DFT results

Within r2SCAN meta-GGA, Ba2AlNbO6 (Fm-3m) is found to have a formation energy from the elements of -3.23 eV/atom.